Calculated properties

1. C18H20CuN4O6 [P-1, triclinic], (010)-oriented surface, H termination above O (out of COH), N, H, C, CH (out of COH), CH, C and C, from the bulk band edges: HSE06 electron affinity 2.20 eV
2. NaAuO2 [Cmcm, orthorhombic], (100)-oriented surface, NaAuO2 termination above NaAuO2, from the bulk band edges: HSE06 electron affinity 3.36 eV
3. AlTiNbO6 [P4_2nm, tetragonal], (110)-oriented surface, 3 O termination above Al2Ti2Nb2O6, from the bulk band edges: HSE06 electron affinity 4.88 eV
4. SbO(PO4) [C2/c, monoclinic], (11-1)-oriented surface, a half layer of Sb termination above O, from the bulk band edges: r²SCAN electron affinity 4.02 eV
5. ordered Sn0.75Ge0.25Te [R3m, rhombohedral], (11-20)-oriented surface, a half layer of Sn2Te2 termination above SnGeTe2, from the bulk band edges: HSE06 electron affinity 3.86 eV
6. C20H28CoNa2O26 [P-1, triclinic], (110)-oriented surface, HO3 termination above CH5O, from the bulk band edges: r²SCAN+U+rVV10 electron affinity 4.15 eV
7. Hg2(H4TeO6)(H6TeO6)·2H2O [P-1, triclinic], (10-1)-oriented surface, H termination above O (out of HO3), a half layer of H and H, from the bulk band edges: HSE06 electron affinity 2.53 eV
8. Sr3Fe2O5 [Cmmm], (110) surface, ending in half a plane of Sr over O, Sr and O, from the bulk band edges: r²SCAN+U electron affinity 1.45 eV
9. C14H12CdN8S2 [P-1, triclinic], (001)-oriented surface, H termination above N, from the bulk band edges: HSE06 electron affinity 3.41 eV
10. GaAlO3 [Pna2_1, orthorhombic], (100)-oriented surface, 2 O (out of Ga2Al2O3) termination above Ga2Al2O (out of Ga2Al2O3) and 6 O, from the bulk band edges: r²SCAN electron affinity 3.27 eV
11. CrWF6 [R-3, rhombohedral], (01-12)-oriented surface, F termination above 2 F, from the bulk band edges: HSE06 electron affinity 3.59 eV
12. ordered Ba0.5Sr0.5O2 [C2/m, monoclinic], (001)-oriented surface, SrO2 termination above O, from the bulk band edges: HSE06 electron affinity -0.31 eV
13. Mn(PO4)F [P-1, triclinic], (01-1)-oriented surface, a half layer of O termination above P, a half layer of O and 2 O, from the bulk band edges: r²SCAN+U electron affinity 7.65 eV
14. C10H14N2O8P2Zn2 [P2_1/c, monoclinic], (10-2)-oriented surface, H termination above O, PO (out of CPO), Zn (out of ZnH) and 2 O, from the bulk band edges: HSE06 electron affinity 4.16 eV
15. BiInTe [Pnma], (100) surface, ending in InTe over Bi, from the bulk band edges: r²SCAN+rVV10 electron affinity 4.56 eV
16. Ba2Hf3O8 [C2/m, monoclinic], (100)-oriented surface, Ba termination above 4 O, from the bulk band edges: r²SCAN electron affinity -1.42 eV
17. Th(C2O4)2·2H2O [C2/c, monoclinic], (011)-oriented surface, 4 O termination above O, from the bulk band edges: r²SCAN+rVV10 electron affinity 3.79 eV
18. C12H8Cl2FeN4 [P2_1/c, monoclinic], (010)-oriented surface, N termination above H, CH, N and C, from the bulk band edges: HSE06 electron affinity 3.65 eV
19. TiTa3O6 [R-3, rhombohedral], (11-20)-oriented surface, O termination above O (out of TaO2), TaO (out of TaO2) and TaO, from the bulk band edges: r²SCAN+U electron affinity 4.41 eV
20. La2HfSe5 [Pnma, orthorhombic], (011)-oriented surface, La termination above Se, from the bulk band edges: r²SCAN electron affinity 3.19 eV
21. PdP2O6 [Pmna, orthorhombic], (010)-oriented surface, a half layer of Pd termination above 2 O, from the bulk band edges: r²SCAN electron affinity 5.08 eV
22. ordered CdSe0.5S0.5 [P3m1, trigonal], (10-10)-oriented surface, CdS termination above CdSe, from the bulk band edges: HSE06 electron affinity 4.58 eV
23. AgCuGa2Se4 [I-4], (101) surface, ending in Ag over Se and Cu, from the bulk band edges: r²SCAN electron affinity 4.52 eV
24. Sr2SnS5 [P2_12_12, orthorhombic], (041)-oriented surface, S (out of SnS5) termination above Sr4S3, 2 S, SnS4 (out of SnS5) and Sn, from the bulk band edges: r²SCAN electron affinity 3.99 eV